* Pt$_2$Al$_3$ in P-3m1, #164, ε_[11-20] = -1%, uniaxial: BLYP DOS near E$_F$ (about ±0.2 eV) 0.173 states/eV per atom
* P$_4$Te$_3$ in R-3m, #166: r2SCAN+D4 DOS near E$_F$ (about ±0.4 eV) 0.221 states/eV per atom
* Ca$_2$Ti$_2$SnO$_8$ in C2/m, #12, ε_[001] = -3%, uniaxial: HSE06 calculated smallest direct gap 4.898 eV, energy relative to the unstrained structure 7.386 meV/atom, uniaxial normal stress (compression negative) -5.999 GPa
* SnPd$_4$In in Cmmm, #65: r2SCAN ρ$_{calc}$ 10.97 g/cc, average nearest-neighbor distance ⟨d$_{NN}$⟩ 2.766 Å, a-axis length 4.735 Å, length of lattice vector b 8.902 Å, unit cell dimension c 4.732 Å, average nearest-neighbor distance at the 12-coordinate Sn site 2.905 Å
* Ir$_5$CoAl$_4$ in P4/mmm, #123, +1% (001) biaxial strain: PBEsol DOS near E$_F$ (about ±0.2 eV) 0.548 states/eV per atom, electron spin polarization in an energy window around E$_F$ -57.50 %, largest atomic spin magnetic moment 1.946 μ_B, magneto-crystalline anisotropy energy per atom (positive values indicate an easy axis) 0.331 meV/atom, volumetric magnetocrystalline anisotropy K$_{mc}$ (positive for easy axis, negative for easy plane) 3.973 MJ/m³, m$_L$ (most magnetic element) 0.024 μ_B
* Pb$_4$SnS$_3$Se$_2$ in I4/mmm, #139: HSE06 calculated band gap 0.48 eV
* HfOSe in P4/nmm, #129: DD-r2SCANH calculated band gap 1.75 eV
* Fe3CoNi8 in Cmmm, +0.5% biaxial strain in the (001) plane: PET-OMat-S (machine-learned potential) energy relative to the unstrained structure 0.443 meV/atom, average in-plane stress (tensile positive) 1.251 GPa